Calculated properties

Task: estimate the r2SCAN+rVV10 result for a monoclinic intermetallic Mg₃PdIn(110) slab (C2/m) (d_slab = 8.3 Å).
Answer: work function 3.74 eV

Q: What does PBEsol give for the (100) surface of Ni2MnGa (I4/mmm) (3.7 Å film)?
A: The surface energy is 2.03 J/m2.

Q: What does PBEsol give for a rhombohedral intermetallic PtPdNi₂(11-20) slab (R3m) (d_slab = 5.3 Å)?
A: The density of states within about 0.2 eV of the Fermi level is 1.660 states/eV per atom, the spin polarisation near the Fermi level is -73.33 % and the largest spin moment on one atom is 0.929 μB.

Q: What does optB88-vdW give for a neutral scandium-on-indium antisite defect (site 2 of 2) in rhombohedral RbScIn₂Cl₆ (rubidium scandium indium chloride) (R3) (40-atom supercell)?
A: The net spin moment of the cell is 1.997 μB and the largest spin moment on one atom is 0.552 μB.

Task: estimate the mBEEF result for chlorine substituting for oxygen (6-fold site) in trigonal Ba₃SrNb₂O₉ (barium strontium niobium oxide) (P-3m1) (1 in every 18 substituted) (remark: doubtful: it includes the strain energy of another functional's geometry).
Answer: substitution energy 3.40 eV

Q: What does HSE06 give for tetragonal Sc₂CrIr₅B₂ (scandium chromium iridium boride) (P4/mbm)?
A: The largest spin moment on one atom is 2.983 μB.

Task: estimate the r2SCAN+rVV10 result for a tetragonal intermetallic Sc₄FeCo₃(100) slab (I4/mmm) (d_slab = 10.8 Å) (remark: doubtful: it includes the strain energy of another functional's geometry).
Answer: surface energy 1.72 J/m2

Task: estimate the optPBE-vdW result for silver substituting for magnesium (4-fold site) in beta′-Mg₉Si₅ (1 in every 18 substituted) (remark: doubtful: it includes the strain energy of another functional's geometry).
Answer: substitution energy 0.47 eV

Task: estimate the HSE06 result for a neutral carbon monovacancy in cubic Ni₆In₂C (nickel indium carbide) (Fm-3m) (36-atom supercell).
Answer: density of states within about 0.4 eV of the Fermi level 0.319 states/eV per atom

Q: What does PBEsol give for the (110) surface of Ti4Ga5Sn (P4/m) (13.4 Å film)?
A: The calculated band gap is 0.00 eV.

Task: estimate the PBEsol result for the (101) surface of La2NiAl4Ge2 (I4/mmm) (8.3 Å film).
Answer: surface energy 1.26 J/m2

Task: estimate the HSE06 result for trigonal Y₂ScN₃ (yttrium scandium nitride) (P-3m1).
Answer: electron effective mass 0.23 m_e